{"compound": "fluorinated monoclinic HfO2(-111) surface (18.3 F/nm²)", "system": "surface Hf atom (bonded to 5 F and 4 O; 2.1 Å below the surface's top heavy atom; one of 3 alike)", "method": "PBEsol ΔSCF on r²SCAN+rVV10 geometries", "remark": "its lab check passed, but had no case like this; the surface is metastable, as it has a lower form; less sure for a transition metal in a compound", "Hf 4f7/2 BE shift from the substrate signal [eV]": 1.28}